Q: What does DFT (PBEsol) give for α-GeTe (+1% [11-20] uniaxial strain)?
A: The mean transverse strain is -0.284 %.